gaseous MoCl3(NMe2) (name: trichloro(dimethylamido)molybdenum) was studied in CCSD(T)//ωB97X-D3(BJ) (remark: not checked against measurements), where its vertical ionization potential equals 7.72 eV, its IP_ad equals 7.45 eV, its vertical electron affinity (VEA) equals 1.30 eV, its EA_adiab equals 2.19 eV and its VDE of the anion equals 2.99 eV.

Within PBE0-D3(BJ)//ωB97X-D3(BJ), gaseous Ge(MeCp)2 (name: bis(methylcyclopentadienyl)germanium) (remark: not checked against measurements) is found to have a vertical ionization potential of 7.44 eV, a first adiabatic ionization energy (cation relaxes to a rearranged structure) of 6.88 eV, an adiabatic electron affinity including structural rearrangement of the anion of 0.28 eV and a vertical detachment energy of the rearranged negative ion of 1.35 eV.

Within r2SCAN-D4//ωB97X-D3(BJ), gaseous Ti(NCO)4 (name: tetrakis(isocyanato)titanium) (remark: not checked against measurements; this method's vertical and adiabatic electronic energies are in an impossible order, so at least one is poor) is found to have a vertical ionization potential of 10.13 eV and an IP_ad of 10.25 eV.

Within r2SCAN-D4//ωB97X-D3(BJ), gaseous Y(NH2)(NEtMe)2 (name: amidobis(ethylmethylamido)yttrium) (remark: not checked against measurements) is found to have a vertical ionization potential of 6.65 eV, a first adiabatic ionization energy (cation relaxes to a rearranged structure) of 6.42 eV, an EA_adiab of 0.44 eV and a VDE of the anion of 0.68 eV.

gaseous GeMe(OMe)2 (name: dimethoxo(methyl)germanium) was studied in CCSD(T)//ωB97X-D3(BJ) (remark: not checked against measurements), where its vertical ionization potential equals 7.80 eV, its IP_ad equals 6.53 eV, its vertical electron affinity (VEA) equals 1.25 eV, its EA_adiab equals 2.03 eV and its VDE of the anion equals 2.71 eV.

gaseous TaCl4(Me-amd) (name: tetrachloro(N,N'-dimethylacetamidinato)tantalum) was studied in r2SCAN-D4//ωB97X-D3(BJ) (remark: not checked against measurements), where its vertical ionization potential equals 8.46 eV, its IP_ad equals 7.99 eV, its vertical electron affinity (VEA) equals 1.54 eV, its EA_adiab equals 1.76 eV and its VDE of the anion equals 1.95 eV.

Within B2GP-PLYP-D3(BJ)//ωB97X-D3(BJ), gaseous V(NtBu)F3 (name: (tert-butylimido)trifluorovanadium) (remark: not checked against measurements; the double hybrid and the other functionals disagree; spin-contaminated) is found to have a vertical ionization potential of 12.03 eV.

Within CCSD(T)//ωB97X-D3(BJ), gaseous SiMe2F(NHSiMe3) (name: fluorodimethyl(trimethylsilylamino)silane) (remark: not checked against measurements) is found to have a vertical ionization potential of 9.48 eV and an IP_ad of 8.70 eV.

Within CCSD(T)//ωB97X-D3(BJ), gaseous WCp(NO) (name: (cyclopentadienyl)(nitrosyl)tungsten) (remark: not checked against measurements; a ground state's spin is unsure) is found to have a vertical ionization potential of 6.82 eV, an IP_ad of 6.59 eV, a vertical electron affinity (VEA) of 1.40 eV and an EA_adiab of 1.52 eV.

Within B2GP-PLYP-D3(BJ)//ωB97X-D3(BJ), gaseous Fe(iPr-amd)2 (name: bis(N,N'-diisopropylacetamidinato)iron) (remark: not checked against measurements) is found to have a vertical ionization potential of 6.29 eV and an IP_ad of 6.03 eV.

Within B2GP-PLYP-D3(BJ)//ωB97X-D3(BJ), gaseous ScCp2Br (name: bromobis(cyclopentadienyl)scandium) (remark: not checked against measurements) is found to have a vertical ionization potential of 8.09 eV, an IP_ad of 8.03 eV, a vertical electron affinity (VEA) of 0.41 eV, an EA_adiab of 0.63 eV and a VDE of the anion of 0.67 eV.

Within ωB97M-V//ωB97X-D3(BJ), gaseous Co(CO)2(NO)(SMe2) (name: dicarbonyl(dimethyl sulfide)(nitrosyl)cobalt) (remark: not checked against measurements; the double hybrid and the other functionals disagree; spin-contaminated) is found to have a vertical ionization potential of 7.33 eV.

Within PBE0-D3(BJ)//ωB97X-D3(BJ), gaseous SePh2 (name: diphenylselenium) (remark: not checked against measurements) is found to have a vertical ionization potential of 7.52 eV and an IP_ad of 7.36 eV.

gaseous Si(NMe2)2(OMe) (name: bis(dimethylamido)(methoxo)silicon) was studied in CCSD(T)//ωB97X-D3(BJ) (remark: not checked against measurements), where its vertical ionization potential equals 6.70 eV, its IP_ad equals 5.25 eV, its vertical electron affinity (VEA) equals 0.32 eV, its EA_adiab equals 1.11 eV and its VDE of the anion equals 2.00 eV.

Within CCSD(T)//ωB97X-D3(BJ), gaseous Co(SiCl3)(CO) (name: carbonyl(trichlorosilyl)cobalt) (remark: not checked against measurements) is found to have a vertical ionization potential of 9.22 eV and a vertical electron affinity (VEA) of 1.93 eV.

gaseous LaCl2(OSiMe3) (name: dichloro(trimethylsiloxo)lanthanum) was studied in ωB97M-V//ωB97X-D3(BJ) (remark: not checked against measurements), where its vertical ionization potential equals 10.06 eV, its IP_ad equals 8.97 eV, its vertical electron affinity (VEA) equals 0.93 eV, its EA_adiab equals 1.06 eV and its VDE of the anion equals 1.23 eV.

Within CCSD(T)//ωB97X-D3(BJ), gaseous VCl3(SMe) (name: trichloro(methanethiolato)vanadium) (remark: not checked against measurements; a large triples correction) is found to have a vertical ionization potential of 8.47 eV, an IP_ad of 8.41 eV, a vertical electron affinity (VEA) of 2.75 eV and an EA_adiab of 3.20 eV.

gaseous SeCl(NiPr2) (name: chloro(diisopropylamido)selenium) was studied in r2SCAN-D4//ωB97X-D3(BJ) (remark: not checked against measurements), where its vertical ionization potential equals 8.15 eV, its adiabatic electron affinity (anion is a weakly bound complex of fragments) equals 1.84 eV and its anion vertical detachment energy (anion consists of loosely bound fragments) equals 3.71 eV.

Within ωB97M-V//ωB97X-D3(BJ), gaseous Mg(SiMe3)2 (name: bis(trimethylsilyl)magnesium) (remark: not checked against measurements) is found to have a vertical ionization potential of 7.18 eV, an IP_ad of 6.62 eV, an EA_adiab of 0.41 eV and a VDE of the anion of 1.04 eV.

gaseous Y(OH)(OiPr)2 (name: hydroxodiisopropoxoyttrium) was studied in r2SCAN-D4//ωB97X-D3(BJ) (remark: not checked against measurements), where its vertical ionization potential equals 8.30 eV, its IP_ad equals 8.18 eV, its vertical electron affinity (VEA) equals 0.36 eV, its EA_adiab equals 0.56 eV and its VDE of the anion equals 0.71 eV.

gaseous Mg(NMe2)2 (name: bis(dimethylamido)magnesium) was studied in CCSD(T)//ωB97X-D3(BJ) (remark: not checked against measurements), where its vertical ionization potential equals 7.55 eV, its IP_ad equals 7.29 eV, its EA_adiab equals 0.49 eV and its VDE of the anion equals 1.08 eV.

Within r2SCAN-D4//ωB97X-D3(BJ), gaseous NbF4(OiPr) (name: tetrafluoro(isopropoxo)niobium) (remark: not checked against measurements) is found to have a vertical ionization potential of 11.22 eV, a vertical electron affinity (VEA) of 0.47 eV, an EA_adiab of 1.21 eV and a VDE of the anion of 1.75 eV.

gaseous RuO2I (name: iododioxoruthenium) was studied in B2GP-PLYP-D3(BJ)//ωB97X-D3(BJ) (remark: not checked against measurements; this method's vertical and adiabatic electronic energies are in an impossible order, so at least one is poor), where its vertical ionization potential equals 9.60 eV.

gaseous TiCl3(hfac) (name: trichloro(hexafluoroacetylacetonato)titanium) was studied in r2SCAN-D4//ωB97X-D3(BJ) (remark: not checked against measurements), where its vertical ionization potential equals 10.07 eV, its IP_ad equals 9.79 eV, its vertical electron affinity (VEA) equals 2.59 eV, its EA_adiab equals 2.61 eV and its VDE of the anion equals 3.05 eV.